First-principles data

r2SCAN+rVV10 gives a 3-atom In cluster on bare NiAl(110) (lowest flat-lying form) a shortest intracluster In–In distance of 3.01 Å, a shortest distance to a surface Ni atom of 2.60 Å, a cluster net charge from Bader analysis of 0.59 e, a Σm_Hirshfeld over the cluster atoms (spin only) of 0.0 μB and an E_adh, frozen free-cluster reference (positive = bound) of 6.07 eV.
r2SCAN+rVV10 predicts that a cluster of 6 In atoms on adsorbate-free Ge(100) in the p(2×2) buckled-dimer reconstruction (most stable isomer lying flat on the surface) (remark: the flat form isn't level) has a shortest intracluster In–In distance of 2.94 Å, a shortest distance to a surface Ge atom of 2.73 Å, a cluster net charge from Bader analysis of 1.58 e, a Σm_Hirshfeld over the cluster atoms (spin only) of 0.0 μB and an E_adh, frozen free-cluster reference (positive = bound) of 10.03 eV.